Computed values

Compound, Space group, Functional, Volume [Å³ per atom]
K4Cr3F12, P4/mmm, GGA-PBE, 14.8